Task: estimate the r2SCAN meta-GGA result for CsW3Cl9 (space group P-3, no. 147) (+1.6% biaxial strain in the (0001) plane, other dimensions held).
Answer: average nearest-neighbour interatomic distance 2.517 Å, shortest Cs–neighbor distance in the first coordination shell 3.536 Å and longest Cs bond length in the first coordination shell 3.536 Å

Q: What does r2SCAN meta-GGA give for cubic RbPbBr3 (space group Pm-3m) (on the lattice of CsPbBr3)?
A: The average nearest-neighbour interatomic distance is 3.218 Å and the average distance from the Rb site to its 12 nearest neighbors is 4.203 Å.

Task: estimate the GGA-PBEsol result for ideal beta-cristobalite GeO2 (space group Fd-3m, no. 227) (remark: doubtful).
Answer: average nearest-neighbour interatomic distance 1.735 Å, a-axis length 8.016 Å and average distance from the Ge site to its 4 nearest neighbors 1.735 Å

Task: estimate the GGA-PBE result for Na3SI (space group R3, no. 146) (on the lattice of Ag3SI).
Answer: average nearest-neighbour interatomic distance 2.644 Å and average distance from the Na site to its 2 nearest neighbors 2.474 Å

Task: estimate the GGA-PBEsol result for MgPbPAs (space group R3m) (on the lattice of MgGePAs).
Answer: average nearest-neighbour interatomic distance 2.452 Å and average distance from the Pb site to its 4 nearest neighbors 2.573 Å

Task: estimate the GGA-PBEsol result for CsGaRe2O6 (space group P4/mmm) (+3.38% shear strain between [100] and [001]).
Answer: average nearest-neighbour interatomic distance 1.985 Å, shortest O–neighbor distance in the first coordination shell 1.869 Å and longest O bond length in the first coordination shell 2.104 Å

Q: What does GGA-PBEsol give for MgGeN2 (space group P3m1) (-2.25% biaxial strain in the (0001) plane, other dimensions held)?
A: The average nearest-neighbour interatomic distance is 1.863 Å and the longest N bond length in the first coordination shell is 2.120 Å.

Q: What does GGA-PBE give for CuAlSiSe4 (space group I-4, no. 82) (+3% biaxial strain in the (001) plane, other dimensions held)?
A: The average nearest-neighbour interatomic distance is 2.380 Å, the shortest Se–neighbor distance in the first coordination shell is 2.341 Å and the longest Se bond length in the first coordination shell is 2.506 Å.

Task: estimate the GGA-PBEsol result for Pb2TiSnO6 (space group Pmm2, no. 25) (+3.6% shear strain between [010] and [001]).
Answer: average nearest-neighbour interatomic distance 2.038 Å, shortest O–neighbor distance in the first coordination shell 1.783 Å and longest O bond length in the first coordination shell 2.140 Å

Q: What does GGA-PBEsol give for a two-dimensional crystal of PbO?
A: The average nearest-neighbour interatomic distance is 2.318 Å, the z_max − z_min of the atomic positions is 2.397 Å and the average distance from the Pb site to its 4 nearest neighbors is 2.318 Å.

Task: estimate the GGA-PBE result for BaSiN2 (space group Cmce) (+2% uniaxial strain along [010], other dimensions held).
Answer: average nearest-neighbour interatomic distance 2.023 Å, shortest N–neighbor distance in the first coordination shell 1.735 Å and longest N bond length in the first coordination shell 1.799 Å

Task: estimate the r2SCAN meta-GGA result for InBP2 (space group P-3m1, no. 164) (on the lattice of ScBP2).
Answer: average nearest-neighbour interatomic distance 2.244 Å and average distance from the In site to its 6 nearest neighbors 2.622 Å